## 4H-SiC (P6₃mc), substitutional aluminum impurity at the silicon site next to a substitutional beryllium impurity at the silicon site (AlSi–BeSi), 4H polytype, charge 0, spin 1/2, on the hexagonal site of Si and the quasi-cubic site of Si, about Cs symmetry, nucleus: Si with 4 C at 1.87 to 1.91 Å, 1.87 Å from the atom with the most spin, mean of 2 alike
HSE results
remark: the ground state is unsure; may be spin-contaminated; the isotropic part lacks core polarization
weakest principal silicon-29 hyperfine coupling: 20.0 MHz
intermediate-magnitude principal value of the ²⁹Si hyperfine tensor: 22.8 MHz
largest-magnitude principal value of the ²⁹Si hyperfine tensor: 24.3 MHz